Task: estimate the DFT (r2SCAN) result for LiLaB2O5 (No. 5).
Answer: magnetic moment 0.00 μB per atom

Task: estimate the r2SCAN+rVV10 result for BaCo2Se3 (No. 63).
Answer: largest atomic moment 2.08 μB, magnetisation 0.00 T and lead of parallel spins over the best other order -88 meV per magnetic atom